First-principles data

Q: What does hybrid DFT (HSE06) give for Ta2RuAl3 (P63/mmc) (remark: doubtful: it includes the strain energy of another functional's geometry)?
A: The formation energy is -0.54 eV/atom.

Task: estimate the BLYP result for TaNb2Mo3 (Cmmm) (remark: doubtful: it includes the strain energy of another functional's geometry).
Answer: formation energy -0.07 eV/atom

Task: estimate the r²SCAN+D3(BJ) result for CuBSTe (I212121, No. 24) (remark: doubtful: it includes the strain energy of another functional's geometry).
Answer: formation energy -0.12 eV/atom

Task: estimate the DFT-PBEsol result for Hf2NiGe2 (C2/m, No. 12).
Answer: formation energy -0.77 eV/atom

Task: estimate the rev-vdW-DF2 result for Ag8Ga (I4/mmm, No. 139) (remark: doubtful: it includes the strain energy of another functional's geometry).
Answer: formation energy -0.01 eV/atom

Task: estimate the DFT-PBEsol result for Hf2Au3Cu (P4mm).
Answer: formation energy -0.49 eV/atom

Q: What does DFT (r2SCAN) give for BaAg2VSe3S (P1, No. 1) (remark: doubtful: it includes the strain energy of another functional's geometry)?
A: The formation energy is -0.97 eV/atom.

Q: What does TM give for InGaSTe (R3m) (remark: doubtful: it includes the strain energy of another functional's geometry)?
A: The formation energy is -0.42 eV/atom.

Q: What does DFT (r2SCAN) give for Ti2SnO6 (P-31m)?
A: The formation energy is -2.80 eV/atom.

Task: estimate the hybrid DFT (HSE06) result for Y4PoTe3 (Pm-3m, No. 221).
Answer: formation energy -1.41 eV/atom

Q: What does DFT (r2SCAN) give for BeHg3S4 (Amm2) (remark: doubtful)?
A: The formation energy is -0.36 eV/atom.

Task: estimate the PET-OMat-S (machine-learned potential) result for MoCu2Ru2Ni3 (Pmm2, No. 25).
Answer: formation energy 0.14 eV/atom

Q: What does BEEF-vdW give for CaCuBi (P63mc, No. 186) (remark: doubtful: it includes the strain energy of another functional's geometry)?
A: The formation energy is -0.44 eV/atom.

Task: estimate the DFT-PBEsol result for YScIn2N4 (P4mm, No. 99).
Answer: formation energy -0.86 eV/atom

Task: estimate the r²SCAN+D3(BJ) result for Ta8SeS3 (I4mm, No. 107).
Answer: formation energy -0.67 eV/atom

Task: estimate the DFT (r2SCAN) result for SnGe5Se3Te3 (Cm, No. 8) (remark: doubtful: it includes the strain energy of another functional's geometry).
Answer: formation energy -0.11 eV/atom

Q: What does r²SCAN+rVV10 give for Sc3RhGaAl2Sn2 (Amm2, No. 38)?
A: The formation energy is -0.77 eV/atom.

Q: What does DFT (LDA) give for Ca2Au10AlGa (P-4m2, No. 115) (remark: doubtful: it includes the strain energy of another functional's geometry)?
A: The formation energy is -0.48 eV/atom.

Task: estimate the AM05 result for CaPtAl (P4/nmm) (remark: doubtful: it includes the strain energy of another functional's geometry).
Answer: formation energy -0.88 eV/atom

Q: What does SOGGA give for TaCo2Te3 (P21/m) (remark: doubtful: it includes the strain energy of another functional's geometry)?
A: The formation energy is -0.24 eV/atom.

Q: What does hybrid DFT (HSE06) give for Zn2Cd2SSeTe2 (P-4)?
A: The formation energy is -0.68 eV/atom.

Q: What does hybrid DFT (HSE06) give for ZnGeSbP (I212121, No. 24)?
A: The formation energy is -0.10 eV/atom.

Q: What does DFT-PBEsol give for CuIn (I4/m, No. 87)?
A: The formation energy is 0.09 eV/atom.

Q: What does r²SCAN-L give for FePtO3 (Cmmm, No. 65) (remark: doubtful: it includes the strain energy of another functional's geometry)?
A: The formation energy is -0.88 eV/atom.